Computed values

With PET-OMat-S (machine-learned potential), we obtain for tetragonal SnTaSr2O6 (space group P4/mmm, No. 123) (P = 2.5 GPa) a volume of 13.8 Å³/atom.